First-principles data

formula & system & functional & remark & result \\
\hline
hydroxylated α-cristobalite SiO2(101) with 4.9 single silanols per nm² & reaction O-MoCl2(OH)2* + H2O → O-MoCl(OH)3* + HCl (co-reactant's ligand exchange; following O-H* + MoCl5 → O-MoCl4* + HCl and then O-MoCl4* + H2O → O-MoCl3(OH)* + HCl and then O-MoCl3(OH)* + H2O → O-MoCl2(OH)2* + HCl; the grafted Mo is bonded to one O of the surface), surface supercell of 1.63 nm² & transition-state theory on RPBE//r²SCAN+rVV10 & r2SCAN+rVV10 missed its lab check on barriers; a lower path may exist; other bonds change too; the products lie above the transition state & log10(rate/s⁻¹) per free site from the gas at 1 Torr, 100 °C -2.7; log10(rate/s⁻¹) per free site from the gas at 1 Torr, 200 °C -1.8; log10(rate/s⁻¹) per free site from the gas at 1 Torr, 300 °C -1.3; log10(rate/s⁻¹) per free site from the gas at 1 Torr, 400 °C -0.9; log10 of the rate coefficient in s⁻¹ for crossing the barrier out of the adsorbed state at 100 °C 6.5 \\
H-covered Si(001)-2×1, strained by −3.0% in its plane & reaction Si2H6(g) + H* → SiH3* + SiH4(g) (exchange with a surface group; the molecule's Si atom gives one of its own H atoms to the leaving group, and takes the surface's) at a surface Si atom, surface supercell of 2.22 nm² & transition-state theory on RPBE//r²SCAN+rVV10 & not checked against measurements & log10(rate/s⁻¹) per free site from the gas at 1 Torr, 400 °C -12.4; log10(rate/s⁻¹) per free site from the gas at 1 Torr, 600 °C -8.9; log10(rate/s⁻¹) per free site from the gas at 1 Torr, 800 °C -6.7; log10(rate/s⁻¹) per free site from the gas at 1 Torr, 1000 °C -5.1 \\